{"compound": "Cu4SbP10", "space_group": "#160", "method": "r²SCAN", "permittivity at 633 nm (ε1)": 11, "permittivity at 633 nm (ε2)": 12}
{"compound": "Ag2Au2Ga", "space_group": "Cmcm", "method": "r²SCAN", "permittivity at 633 nm (ε1)": -18, "permittivity at 633 nm (ε2)": 11}